DFT results

Task: estimate the r2SCAN+U result for RaCd2V2O8 [I41/acd].
Answer: net spin moment 0.00 μB per atom